4H-SiC in P63mc, N in an interstitial position, total magnetic moment 1 μB for q = 0 and 0 μB for q = -1, metastable configuration at q = 0
functional: HISS
ΔQ (0/-1): 4.72 amu^½ Å
peak atomic displacement for the 0/-1 charge-state pair: 0.64 angstrom

β-Si3N4 in P63/m, As dopant on a Si site, μ_tot(q = -4) = 1 μB, μ_tot(q = -5) = 0 μB
functional: HSE06
remark: it has rearranged away from the named sites; one charge is never the lowest (negative U); an unsure charge correction
ΔQ (-4/-5): 2.65 amu^½ Å
peak atomic displacement for the -4/-5 charge-state pair: 0.23 angstrom